* excess Mn atom in non-crystalline Al2O3, charge +2, Fermi level at mid-gap, mean over cells' lowest sites: DD-PBE0 on r2SCAN geometries (remark: not checked against measurements; a learned potential made the glass; the glass settled further in some cells) formation energy with μ_Mn set to the energy of an isolated Mn atom -4.04 eV
* excess Ge atom in non-crystalline Ta3N5, charge +4, Fermi level at mid-gap, mean over cells' lowest sites: DD-PBE0 on r2SCAN geometries (remark: not checked against measurements; a learned potential made the glass) formation energy with μ_Ge set to the energy of an isolated Ge atom -5.25 eV
* IrSi (Pnma), aluminum-for-silicon substitution: optB86b-vdW on r2SCAN geometries (remark: not checked against measurements) defect formation energy of dissolved Al, chemical potentials fixed by bulk Al and bulk Si 0.17 eV
* TaSi2 (P6222), Be on Ta's site: RPBE on r2SCAN geometries (remark: not checked against measurements) defect formation energy of dissolved Be, chemical potentials fixed by bulk Be and bulk Ta 3.28 eV
* NiSi2 (Fm-3m), Y on Ni's site: PBEsol on r2SCAN geometries (remark: not checked against measurements) defect formation energy of dissolved Y, chemical potentials fixed by bulk Y and bulk Ni 4.47 eV
* AlOs (Pm-3m), calcium-for-aluminum substitution, rich limits set by the pure elements or spontaneous vacancies, ignoring other compounds: r2SCAN meta-GGA (remark: not checked against measurements) solution energy of Ca under Os-rich conditions, relative to bulk Ca 3.07 eV, solution energy of Ca under Al-rich conditions, relative to bulk Ca 3.96 eV
* TiB2 (P6/mmm), interstitial Cd: r2SCAN meta-GGA (remark: not checked against measurements; may not be converged with the cell's size; it pushes an atom of B off its site) solution energy of Cd relative to bulk Cd 13.22 eV
* MoC (P-6m2), calcium-for-molybdenum substitution, rich limits set by the pure elements or spontaneous vacancies, ignoring other compounds: r2SCAN meta-GGA (remark: not checked against measurements) solution energy of Ca under Mo-rich conditions, relative to bulk Ca 5.17 eV, solution energy of Ca under C-rich conditions, relative to bulk Ca 4.74 eV
* TaC (Fm-3m), hafnium-for-tantalum substitution, rich limits set by the pure elements or spontaneous vacancies, ignoring other compounds: RPBE on r2SCAN geometries (remark: not checked against measurements) solution energy of Hf under Ta-rich conditions, relative to bulk Hf -1.73 eV, solution energy of Hf under C-rich conditions, relative to bulk Hf -2.14 eV
* TiSi (Pnma), osmium at an interstitial site: r2SCAN meta-GGA (remark: not checked against measurements) solution energy of Os relative to bulk Os 4.22 eV
* WSi2 (I4/mmm), cadmium-for-silicon substitution, rich limits set by the pure elements or spontaneous vacancies, ignoring other compounds: optB86b-vdW on r2SCAN geometries (remark: not checked against measurements; may not be converged with the cell's size) solution energy of Cd under W-rich conditions, relative to bulk Cd 2.03 eV, solution energy of Cd under Si-rich conditions, relative to bulk Cd 2.49 eV
* excess Ni atom in non-crystalline Zn2SiO4, charge +2, Fermi level at mid-gap, mean over cells' lowest sites: DD-PBE0 on r2SCAN geometries (remark: not checked against measurements; a learned potential made the glass) formation energy with μ_Ni set to the energy of an isolated Ni atom -5.07 eV
* excess Ru atom in non-crystalline GeSe, charge -1, Fermi level at mid-gap, mean over cells' lowest sites: r2SCAN+rVV10 on r2SCAN geometries (remark: not checked against measurements; a learned potential made the glass; charge or spin leaves the guest in some cells; an electronic state is unsure) solution energy referenced to bulk Ru -0.41 eV, formation energy with μ_Ru set to the energy of an isolated Ru atom -7.08 eV
* CoSi (P2_13), V_Co–Br complex, Br next to 7 Si and 6 Co, including the vacancy's formation, Br taken from HBr with release of H2, removed Co referred to the pure element: r2SCAN+rVV10 on rescaled r2SCAN geometries (remark: not checked against measurements) solution energy E_sol excluding zero-point energy 8.64 eV, solution energy E_sol with r²SCAN ZPE 8.64 eV
* Ti2AlC (P63/mmc), N trapped at a vacancy of C, N next to 6 Ti, including the vacancy's formation, N taken from N2 gas, removed C referred to the pure element: RPBE on rescaled r2SCAN geometries (remark: not checked against measurements) solution energy E_sol excluding zero-point energy -1.52 eV, solution energy E_sol with r²SCAN ZPE -1.50 eV
* IrAl (Pm-3m), Hf on Al's site: optB86b-vdW on r2SCAN geometries (remark: not checked against measurements) defect formation energy of dissolved Hf, chemical potentials fixed by bulk Hf and bulk Al 0.56 eV
* excess Ge atom in non-crystalline Ti38B25N37, relaxed from the largest voids, mean over sites: RPBE on r2SCAN geometries (remark: not checked against measurements; a learned potential made the glass) solution energy referenced to bulk Ge 1.89 eV
* MoP (P-6m2), rhenium-for-molybdenum substitution: optB86b-vdW on r2SCAN geometries (remark: not checked against measurements) defect formation energy of dissolved Re, chemical potentials fixed by bulk Re and bulk Mo 0.88 eV
* TiC (Fm-3m), V_Ti–S complex, S next to 5 Ti and 6 C, host C displaced off the lattice sites, including the vacancy's formation, S taken from H2S with release of H2, removed Ti referred to the pure element: r2SCAN meta-GGA (remark: not checked against measurements) solution energy E_sol excluding zero-point energy 6.08 eV, E_sol (with ZPE) 6.02 eV
* GeSe with an amorphous structure, one N2 molecule, at one cell's lowest site, centred 2.8 Å from the nearest atom of the undisturbed glass, closest contact N to Se 2.94 Å: PBE0-D3(BJ) on r2SCAN+rVV10 geometries (remark: not checked against measurements; a learned potential made the glass) E_sol (vs. free gas, < 0 if bound) 0.24 eV
* Al2Pt (Fm-3m), niobium-for-platinum substitution, rich limits set by the pure elements or spontaneous vacancies, ignoring other compounds: optB86b-vdW on r2SCAN geometries (remark: not checked against measurements) solution energy of Nb under Pt-rich conditions, relative to bulk Nb 4.62 eV, solution energy of Nb under Al-rich conditions, relative to bulk Nb 1.96 eV
* W2N (I41/amd), Hf on W's site: RPBE on r2SCAN geometries (remark: not checked against measurements; the host's order may not be its lowest) defect formation energy of dissolved Hf, chemical potentials fixed by bulk Hf and bulk W -2.14 eV
* borosilicate glass with four B to 15 Si (modelled as Si30B8O72), one NH3 molecule, at one cell's lowest site, centred 2.08 Å from the nearest atom of the undisturbed glass, closest contact N to B 1.64 Å: r2SCAN on r2SCAN+rVV10 geometries (remark: not checked against measurements; the glass is a bond-switching model) E_sol (vs. free gas, < 0 if bound) -0.99 eV
* NbAl3 (I4/mmm), Ga on Al's site, the lowest of the inequivalent sites, rich limits set by the pure elements or spontaneous vacancies, ignoring other compounds: optB86b-vdW on r2SCAN geometries (remark: not checked against measurements) solution energy of Ga under Nb-rich conditions, relative to bulk Ga -0.49 eV, solution energy of Ga under Al-rich conditions, relative to bulk Ga 0.07 eV